Calculated properties

Task: estimate the rVV10 result for Ni2GeO6 (C2/m) (on the lattice of Pd2GeO6).
Answer: calculated E_g^dir 0.843 eV

Task: estimate the PBE0 result for Cs2LiBiBr6 (Fm-3m).
Answer: calculated E_g^dir 4.798 eV